First-principles data

PBEsol on rescaled r2SCAN geometries predicts that a freestanding 1.16 nm thick membrane with (100) surface orientation, made of cubic niobium (Nb) [Im-3m, No. 229] (7 atomic layers, 300 K, current along [001]) (remark: not checked against measurements) has a conductance per unit width in the ballistic limit (Fermi energy shifted by -0.2 eV) of 19.0 G₀/nm, a conductance per unit width in the ballistic limit (Fermi energy shifted by -0.1 eV) of 19.6 G₀/nm, a conductance per unit width in the ballistic limit (Fermi energy shifted by +0.1 eV) of 15.6 G₀/nm and a conductance per unit width in the ballistic limit (Fermi energy shifted by +0.2 eV) of 16.0 G₀/nm.
B2GP-PLYP-D3(BJ)//ωB97X-D3(BJ) gives the gas-phase dissociative ionization e⁻ + Ge(NMe2) → Ge + NMe2⁺ + 2 e⁻ (remark: not checked against measurements; an atom's spin-orbit lowering may be too small; a ground state's spin is unsure; the ion is taken intact, though it has a lower isomer) a thermochemical reaction threshold ΔE(0 K) of 12.08 eV.